DFT results

| crystal | space group | method | lowest HSE06 optical phonon frequency at Γ (negative if imaginary) [cm-1] | maximum HSE06 phonon frequency at Γ (no NAC) [cm-1] | HSE06-calculated lowest vibrational frequency among modes that double the unit cell (negative for an unstable mode) [cm-1] | largest imaginary phonon frequency (HSE06, given as negative, 0 if none) [cm-1] | highest HSE06 phonon frequency [cm-1] | mean phonon wavenumber at the HSE06 level [cm-1] |
|---|---|---|---|---|---|---|---|---|
| rhombohedral In3Te4 | R-3m | harmonic phonons in HSE06+D3 (as a correction to r2SCAN+rVV10's) | 29 | 163 | 15 | 0 | 165 | 99 |